DFT results

RPBE on rescaled r2SCAN geometries gives B bound to the Si vacancy in TiSi (titanium monosilicide) (Pnma) (relative to the vacancy-free host, B adjacent to 2 Si and 7 Ti, B2H6 as B source and H2 as by-product, pure Si as reservoir for the removed Si) (remark: not checked against measurements) a solution energy E_sol excluding zero-point energy of 0.68 eV and a ZPE-corrected solution energy (ZPE from r2SCAN) of 0.33 eV. PBEsol on r2SCAN geometries gives interstitial Co in NbB2 (niobium diboride) (P6/mmm) (remark: not checked against measurements; it pushes an atom of B off its site) an E_sol(Co) vs. bulk Co of 4.52 eV. optB86b-vdW on r2SCAN geometries gives Ag substituting for Si in WSi2 (tungsten disilicide) (I4/mmm) (remark: not checked against measurements; may not be converged with the cell's size) a dissolution energy of Ag with elemental bulk Ag and Si as reference states of 2.52 eV. RPBE on r2SCAN geometries gives Li substituting for Co in CoSi2 (cobalt disilicide) (Fm-3m) (Δμ_i ≤ 0 and vacancy E_f ≥ 0 as the only bounds on the rich limits, no limits from other compounds) (remark: not checked against measurements) a Li impurity formation energy in the Co-rich limit, referenced to bulk Li of 2.29 eV and a Li impurity formation energy in the Si-rich limit, referenced to bulk Li of 1.05 eV. PBE0-D3(BJ) on r2SCAN+rVV10 geometries gives one Kr atom in amorphous SiOCN with 11% H (modelled as Si40O40N18C10H14) (at one cell's lowest site, centred 2.85 Å from the nearest atom of the undisturbed glass, closest contact Kr to H 2.85 Å) (remark: not checked against measurements; the glass is a bond-switching model) a ΔE_sol (free gas → dissolved state, negative if exothermic) of -0.27 eV. rev-vdW-DF2 on r2SCAN+rVV10 geometries predicts that one H2 molecule in amorphous SiBCN (hydrogen content 8 at.%, cell composition Si28B24N54C8H10) (lowest-energy site in one cell, centered 2.82 Å from the nearest atom of the pristine glass, shortest H–H contact 2.68 Å) (remark: not checked against measurements; the glass is a bond-switching model; for the intact gas, which may also react with the glass) has a ΔE_sol (free gas → dissolved state, negative if exothermic) of -0.19 eV. PBE0-D3(BJ) on r2SCAN+rVV10 geometries predicts that one H2O molecule in amorphous SiO2 of ordinary density, built by bond switching (at one cell's lowest site, centred 2.32 Å from the nearest atom of the undisturbed glass, closest contact H to O 1.85 Å) (remark: not checked against measurements; the glass is a bond-switching model) has a ΔE_sol (free gas → dissolved state, negative if exothermic) of -0.52 eV. r2SCAN predicts that Al on Mo's site in Mo2C (Pbcn) (remark: not checked against measurements) has a dissolution energy of Al with elemental bulk Al and Mo as reference states of 0.36 eV. HSE06 on r2SCAN geometries gives an extra Na atom in organosilicate glass (SiCOH) with two methyl groups to three Si (charge 0, mean over cells' lowest sites) (remark: not checked against measurements; the glass is a bond-switching model; charge or spin leaves the guest in some cells; an electronic state is unsure) an incorporation energy relative to an isolated Na atom of 0.14 eV. rev-vdW-DF2 on r2SCAN+rVV10 geometries gives one CO2 molecule in hybrid organosilica glass (SiCOH) with CH2 substituted for one in four bridging oxygens (simulation cell Si32C16O48H32) (energetically preferred site in one glass model, centered 2.7 Å from the nearest atom of the unperturbed network, closest approach O–H at 2.53 Å) (remark: not checked against measurements; the glass is a bond-switching model) a ΔE_sol (free gas → dissolved state, negative if exothermic) of -0.36 eV. rev-vdW-DF2 on r2SCAN+rVV10 geometries gives one triplet O2 molecule in Si44N62H26 model of a-SiN:H with 20% hydrogen content (energetically preferred site in one glass model, centered 2.2 Å from the nearest atom of the unperturbed network, closest approach O–H at 2.39 Å) (remark: not checked against measurements; the glass is a bond-switching model; the search can miss sites where the gas takes an electron or reacts) a ΔE_sol (free gas → dissolved state, negative if exothermic) of 0.02 eV. HSE06 on r2SCAN geometries predicts that an extra cobalt atom in organosilicate glass (SiCOH) in which every Si bears one methyl group (charge state -1, E_F at midgap, averaged over the lowest-energy site of each cell) (remark: not checked against measurements; the glass is a bond-switching model) has an incorporation energy relative to an isolated Co atom of 1.23 eV. PBE0-D3(BJ) on r2SCAN+rVV10 geometries predicts that one NO molecule in non-crystalline Si4O5N2 (energetically preferred site in one glass model, centered 2.69 Å from the nearest atom of the unperturbed network, closest approach N–O at 2.72 Å) (remark: not checked against measurements; a learned potential made the glass; the search can miss sites where the gas takes an electron or reacts) has a ΔE_sol (free gas → dissolved state, negative if exothermic) of -0.16 eV. r2SCAN+rVV10 gives one N2 molecule in hydrogen-free silicon oxycarbide glass with 9 atomic percent carbon (simulated as Si42C10O64) (energetically preferred site in one glass model, centered 3.24 Å from the nearest atom of the unperturbed network, closest approach N–O at 3.20 Å) (remark: not checked against measurements; the glass is a bond-switching model; for the intact gas, which may also react with the glass) a ΔE_sol (free gas → dissolved state, negative if exothermic) of -0.29 eV and a change in zero-point energy on dissolution of 0.02 eV. r2SCAN+rVV10 on rescaled r2SCAN geometries gives Cl bound to the Ta vacancy in TaC (tantalum monocarbide) (Fm-3m) (Cl next to 5 Ta and 9 C, host C displaced off the lattice sites, including the vacancy's formation, Cl taken from HCl with release of H2, removed Ta referred to the pure element) (remark: not checked against measurements) a solution energy E_sol excluding zero-point energy of 7.98 eV and a ZPE-corrected solution energy (ZPE from r2SCAN) of 7.98 eV. r2SCAN+rVV10 on rescaled r2SCAN geometries gives the C–vacancy complex in Ta (tantalum metal) (Im-3m) (6 Ta in the C coordination shell, counting the energy to form the vacancy, C chemical potential set by diamond) (remark: not checked against measurements) a solution energy E_sol excluding zero-point energy of 1.50 eV. PBE0-D3(BJ) on r2SCAN+rVV10 geometries predicts that one He atom in amorphous Zr2Al2O7 (at one cell's lowest site, centred 2.54 Å from the nearest atom of the undisturbed glass, closest contact He to O 2.57 Å) (remark: not checked against measurements; a learned potential made the glass) has a ΔE_sol (free gas → dissolved state, negative if exothermic) of 0.16 eV. RPBE on r2SCAN geometries predicts that an extra Rh atom in amorphous Ti42C17N41 (relaxed from the largest voids, mean over sites) (remark: not checked against measurements; a learned potential made the glass) has an incorporation energy with respect to bulk Rh of 0.46 eV. PBEsol on r2SCAN geometries gives an extra magnesium atom in organosilicate glass (SiCOH) in which every Si bears one methyl group (charge state +2, E_F at midgap, averaged over the lowest-energy site of each cell) (remark: not checked against measurements; the glass is a bond-switching model) an incorporation energy with respect to bulk Mg of 0.90 eV and an incorporation energy relative to an isolated Mg atom of -0.81 eV. r2SCAN gives interstitial H in RuO2 (ruthenium(IV) oxide) (P42/mnm) (H absorbed from H2 gas into its preferred site, coordinated to 1 O) (remark: not checked against measurements; run without spin, though r2SCAN would give the crystal moments) a solution energy E_sol excluding zero-point energy of -0.26 eV and an E_sol (with ZPE) of -0.07 eV. HSE06 on r2SCAN geometries gives an extra Cd atom in organosilicate glass (SiCOH) with two methyl groups to three Si (charge +1, Fermi level at mid-gap, mean over cells' lowest sites) (remark: not checked against measurements; the glass is a bond-switching model) an incorporation energy relative to an isolated Cd atom of 1.10 eV. DD-PBE0 on r2SCAN geometries gives amorphous silicon oxycarbide with 9% C and without H, containing one interstitial Zn atom (charge state +1, E_F at midgap, averaged over the lowest-energy site of each cell) (remark: not checked against measurements; the glass is a bond-switching model) an incorporation energy relative to an isolated Zn atom of 0.54 eV. PBEsol on r2SCAN geometries predicts that amorphous WN with one added Al atom (initially placed in the largest voids and relaxed, averaged over sites) (remark: not checked against measurements; a learned potential made the glass) has an incorporation energy with respect to bulk Al of -0.93 eV. r2SCAN+rVV10 on r2SCAN geometries predicts that amorphous CaMgSi2O6 with one added Cu atom (q = 0, ensemble mean over amorphous models, lowest-energy site in each) (remark: not checked against measurements; a learned potential made the glass) has an incorporation energy with respect to bulk Cu of 2.78 eV and an incorporation energy relative to an isolated Cu atom of -1.35 eV.